SiH3SiHSiH3 adsorbed on Si-terminated CoSi2(111) precovered with 9.0 Cl per nm², 1.12 nm² cell by rev-vdW-DF2 (remark: the layer rearranges into a higher form than its reference, and a lower one may exist; may include a further rebuilding of the surface) -> shortest bond from adsorbate Si to surface Co 2.45 Å, longest Si-H bond length within the adsorbate 1.51 Å, longest Si-Si bond length within the adsorbate 2.40 Å